DFT results

PET-OMat-S (machine-learned potential) run on Ag₂GeSSe₂ [No. 36] finished: G_VRH = 12.75 GPa, Hill Young's modulus EH = 34.91 GPa, Poisson's ratio from the Hill-averaged bulk and shear moduli = 0.369, polycrystalline longitudinal sound velocity = 3.414 km/s, aggregate shear-wave velocity VS = 1.557 km/s, Debye characteristic temperature from elastic data = 178.3 K
PBEsol run on Mg4ZnS5 [R3m] finished: reciprocal of the direction-averaged inverse hole effective mass = 0.625 m_e, G_VRH = 20.10 GPa, Hill Young's modulus EH = 54.32 GPa, elastic constant C11 = 94.60 GPa, elastic constant C12 = 46.28 GPa
PBEsol run on La5Ta2O12 [C2/m] finished: formation energy = -3.35 eV/atom
PBEsol run on HfW [Fd-3m] finished: formation energy = 0.13 eV/atom